Simulation summary

CaYSc2 [#99] by r2SCAN -> lightness (L*) 79, a* -1, CIE 1976 b* coordinate 7, CIELAB chroma 7
ScRhPtAu [Pmmm] by r2SCAN -> C44 104 GPa, C55 107 GPa, C66 91.5 GPa